{"compound": "Sc2Nb2CN3", "space_group": "R-3m, rhombohedral", "system": "-3% biaxial strain in the (0001) plane, other dimensions held", "method": "LDA", "average DOS within approximately ±0.2 eV of the Fermi level [states/eV per atom]": 0.348}
{"compound": "LiCuS", "space_group": "F-43m, cubic", "method": "PET-OMat-S (machine-learned potential)", "volume [Å³ per atom]": 14}
{"compound": "Ba2TiZrO6", "space_group": "P4/mmm, tetragonal", "system": "-2% uniaxial strain along [100]", "method": "PBEsol", "remark": "doubtful", "direction-averaged hole mass mh (harmonic mean) [m0]": 1.246}
{"compound": "Ti6BSi2", "space_group": "P-62m, hexagonal", "method": "WC", "average DOS within approximately ±0.2 eV of the Fermi level [states/eV per atom]": 0.660}